Calculated properties

1. LuAlSi (Cmcm), (110) surface, 14.7 Å film: r2SCAN+SOC work function 4.25 eV
2. (10-10)-oriented Ca₂Cu₃Ga surface (P6₃/mmc), film thickness 4.6 Å: HSE06 (remark: doubtful: it includes the strain energy of another functional's geometry) surface energy 0.71 J/m2